First-principles data

Calculations on HgZn2S3 (R3m) with r²SCAN yield an electron effective mass of 0.14 m_e. Calculations on Zn3Al3AsP2S3 (Cm) with GGA-PBEsol yield a formation energy of -0.68 eV/atom. Calculations on a niobium dopant on a cobalt site in CsCl-type CoSi (Pm-3m) (dopant: Nb, 6.25%) with HSE03 (remark: doubtful) yield a net spin moment of the cell of 12.6 μB and a largest spin moment on one atom of 1.135 μB. Calculations on a scandium dopant on a niobium site (4-fold site) in gamma-Nb4N3 (1 in every 20 substituted) with r²SCAN yield a lattice constant a of 4.397 Å, a lattice constant c of 8.644 Å, a mean distance from the doped site to its 4 nearest neighbours of 2.185 Å and a change in volume per atom of 0.398 %. With HSE, we obtain for a (100) slab of Ir3Zn7 (C2/m) (13.3 Å thick film) a density of states within about 0.2 eV of the Fermi level of 0.235 states/eV per atom. With r2SCAN+SOC, we obtain for a (11-20) slab of V4N2PAs (P-6m2) (6.0 Å thick film) (remark: doubtful: it includes the strain energy of another functional's geometry) a surface energy of 1.69 J/m2. Calculations on a neutral tungsten-on-yttrium antisite defect in YWO4 (Cmmm) (24-atom supercell, elemental reference states) with r²SCAN yield a formation energy of 6.17 eV. With GGA-PBEsol, we obtain for a neutral In-on-P antisite (site 3 of 7) in InGa4Al2P7 (R3m) (42-atom cell, from the pure elements) (remark: doubtful: it relaxed to a cell whose proportions differ from the given one's by over 8%) a formation energy of 3.83 eV. Calculations on Hf3Fe (Cmcm) with r²SCAN (remark: doubtful) yield a mean distance to the nearest neighbour of 2.554 Å and a lattice constant b of 10.82 Å. Calculations on the neutral tellurium vacancy (site 1 of 6) in HfZrTiTe6 (P3m1) (36-atom supercell, elemental reference states) with r2SCAN+D3(BJ) yield a formation energy of 3.25 eV. With GGA-PBEsol, we obtain for a magnesium dopant on a palladium site in TaPd2 (Immm) (1 in every 18 substituted) a substitution energy of 0.93 eV. With GGA-PBEsol, we obtain for Pt3Pd3Ge2Si (P3) a lattice constant a of 6.511 Å and a lattice constant c of 3.632 Å. In the lab, WTe2 (1T', 6-layer polytype) shows a band gap of 0.06 eV (quantum spin Hall monolayer on bilayer graphene/6H-SiC, ARPES). With TASK, we obtain for a ruthenium dopant on a tungsten site in 2H-WTe2 (dopant: Ru, 12.5%) a calculated widest gap near the Fermi level of 0.410 eV and a calculated gap between filled and empty levels of 0.410 eV. Calculations on the neutral tin vacancy (10-fold site) in Y3NiSn5 (P31m) (27-atom supercell) with HSE yield a density of states within about 0.4 eV of the Fermi level of 0.451 states/eV per atom. With HSEsol+SOC, we obtain for a (110) slab of ZrAuGa (Pnma) (3.4 Å thick film) a calculated band gap of 0.00 eV. Calculations on a sheet of CaS2C2O6F6 (R-3) (1 layer) with r2SCAN+D4 yield a calculated smallest direct gap of 7.548 eV. With HISS+SOC, we obtain for the (010) surface of Al3B2P4As (Cm) (5.3 Å film) an electron affinity of 5.13 eV. Calculations on a neutral native strontium interstitial in SrPb2F6 (Immm) (36-atom supercell) with HSE yield a largest shift of a host atom of 2.331 Å. Calculations on the (10-10) surface of AgAl5 (P-3m1) (9.9 Å film) with HSE yield a calculated band gap of 0.00 eV. Calculations on a (010) slab of Ag2Te3 (Immm) (8.7 Å thick film) with GGA-PBEsol yield a surface energy of 0.48 J/m2. With BEEF-vdW, we obtain for a neutral nickel-on-copper antisite defect in Ni2CuAl2 (R3m) (35-atom supercell) a density of states within about 0.4 eV of the Fermi level of 0.560 states/eV per atom. With HSE, we obtain for Se substituting for P (4-fold site) in Na3Ca3AlP4 (P63mc) (1 in 16) a calculated widest gap near the Fermi level of 1.796 eV and a calculated gap between filled and empty levels of 0.000 eV. Calculations on ZnCd5Se3S3 (Pm) with DFT-LDA yield a calculated band gap of 0.59 eV. Calculations on an indium dopant on a gallium site in ordered Ga0.5Al0.5As0.25Sb0.75 (P-4m2) (1 in every 8 substituted) with r²SCAN yield a lattice constant a of 4.295 Å, a lattice constant c of 12.12 Å, a mean distance from the doped site to its 4 nearest neighbours of 2.719 Å and a change in volume per atom of 1.293 %.